First-principles data

Q: What does BLYP give for triclinic Y3Zr3Sb2As4 [P-1, #2]?
A: The calculated energy band gap is 0.00 eV.

Q: What does HSE06 give for tetragonal HfMo5Ga2 [P-4m2, #115]?
A: The calculated energy band gap is 0.00 eV.

Q: What does MVS give for KBaSb [P4/nmm]?
A: The calculated energy band gap is 1.69 eV.

Task: estimate the sX-LDA result for tetragonal ordered Ga0.5Al0.5N [P4/nmm, #129] (ε_biax = +1.6% in the (001) plane, all other strains zero).
Answer: calculated energy band gap 2.72 eV

Q: What does HSE03 give for rhombohedral Hf2AlC [R3m, #160] (lattice parameters set to Hf2GaC values)?
A: The calculated energy band gap is 0.00 eV.

Task: estimate the PBEsol result for hexagonal Mg5Li [P-62m, #189].
Answer: calculated energy band gap 0.00 eV

Q: What does HSE06 give for trigonal LiRuF6 [P312, #149] (ε_biax = +1% in the (11-20) plane)?
A: The calculated energy band gap is 3.55 eV.

Task: estimate the WC result for MgIn2Se4 [Fd-3m].
Answer: calculated energy band gap 0.76 eV